Computed values

Sb on Ti's site in amorphous TiB2, mean over sites
functional: PBEsol on r2SCAN geometries
remark: not checked against measurements; a learned potential made the glass; other atoms move most in some hops; some hops end in hardly any well; sites were chosen for an easy hop of the host's atom
migration barrier into a neighboring Ti vacancy: 0.86 eV

Pt at an Ti site in a-TiB₂, arithmetic mean over sites
functional: PBEsol on r2SCAN geometries
remark: not checked against measurements; a learned potential made the glass; sites were chosen for an easy hop of the host's atom
migration barrier into a neighboring Ti vacancy: 1.10 eV

Sb at an Ti site in a-Ti₃₅Al₁₅N₅₀, arithmetic mean over sites
functional: RPBE on r2SCAN geometries
remark: not checked against measurements; a learned potential made the glass; some hops don't start from their lowest state; only 2 sites gave a value; sites were chosen for an easy hop of the host's atom
migration barrier into a neighboring Ti vacancy: 0.20 eV